DFT results

## Ca2MnI6 [P-31m, No. 162]
r²SCAN+rVV10 results
net moment: 0.56 μB per atom

## CaFe2Si2 [Fmmm, No. 69]
hybrid DFT (HSE06) results
net moment: 1.12 μB per atom

## MnMoS4 [P2/m, No. 10]
rVV10 results
remark: doubtful
net moment: 0.25 μB per atom

## PtNi [R-3m, No. 166], under biaxial strain of -1% in the (11-20) plane
DFT (LDA) results
net moment: 0.45 μB per atom
expt.: unstrained PtNi (disordered, Fm-3m): saturation moment per atom 0.25 μB (disordered, vibrating sample magnetometer)

## Mn2PtGe [P4/mmm, No. 123], uniaxial strain ∥ [100]: -2.4%
DFT (PBEsol) results
net moment: 1.23 μB per atom

## SrMnGe [P4/nmm]
TASK results
net moment: 1.24 μB per atom

## FeGe2 [I4/mcm], -1.6% uniaxial strain along [001]
DFT (PBEsol) results
net moment: 0.36 μB per atom

## RbCeS2 [R-3m, No. 166], uniaxial strain ∥ [1-100]: -1.2%
PBEsol+SOC results
net moment: 0.24 μB per atom

## Ti3Cu4 [I4/mmm, No. 139], uniaxial strain ∥ [001]: -0.5%
DFT (PBEsol) results
net moment: 0.05 μB per atom

## MnCu4In [F-43m]
DFT (LDA) results
net moment: 0.65 μB per atom

## LaEr2In [P4/mmm, No. 123]
LDA (VWN) results
net moment: 1.20 μB per atom

## CaNi4O8 [R-3m, No. 166]
DFT (LDA) results
net moment: 0.14 μB per atom

## NbTiMn4 [F-43m, No. 216], with the lattice vectors of HfTiMn4
DFT (PBEsol) results
net moment: 0.40 μB per atom

## BaMn2Bi2 [I4/mmm, No. 139], at 0.5 GPa
BEEF-vdW results
net moment: 0.00 μB per atom

## Cr2Te3Se [P21]
hybrid DFT (HSE06) results
net moment: 1.01 μB per atom

## CuF3 [C2/m, No. 12]
PBE0 results
net moment: 0.50 μB per atom

## Ba2OsBiO6 [R-3], +0.75% uniaxial strain along [1-100]
DFT (LDA) results
remark: not the ground state
net moment: 0.30 μB per atom

## FeRh3Al2 [P4/mmm], +3% uniaxial strain along [100], other dimensions held
DFT (LDA) results
net moment: 0.67 μB per atom

## TlMnF6 [R-3], on the lattice of TlCoF6
AM05 results
net moment: 0.27 μB per atom

## FeAu7 [Fm-3m]
DFT (PBEsol) results
remark: not the ground state
net moment: 0.39 μB per atom

## AlCoIrNi [Pmmm, No. 47]
HISS results
remark: doubtful: it relaxed to a cell whose proportions differ from the given one's by over 8%
net moment: 0.71 μB per atom

## MoSe2 [Pa-3]
AM05 results
net moment: 0.59 μB per atom

## MoVS2Se2 [P3m1, No. 156]
HSE06+D3(BJ) results
net moment: 0.17 μB per atom

## MoCd4 [Im-3m, No. 229], with the lattice vectors of MoIn4
TM results
net moment: 0.44 μB per atom